Simulation summary

Q: What does rev-vdW-DF2 give for an ordered monolayer of the thiol C12H23F3S (R-SH → RS* + H*, R = 12,12,12-trifluorododecyl, H* on a surface anion) on adsorbate-free monoclinic HfO2(001) surface (molecular coverage 2.53 nm⁻², 2 per periodic cell) (remark: this kind of calculation missed its lab check; such tilts were far too large; includes a rearrangement of the surface)?
A: The average tail tilt angle from the surface normal is 63 °.

Task: estimate the rev-vdW-DF2 result for an ordered monolayer of the alkyne C14H26 (R-C≡CH → RCC* + ½ H2, R = dodecyl) on bare Cu(100) (5.26 molecules per nm², 2 per cell) (remark: this kind of calculation missed its lab check; such tilts were far too large).
Answer: average tail tilt angle from the surface normal 21 °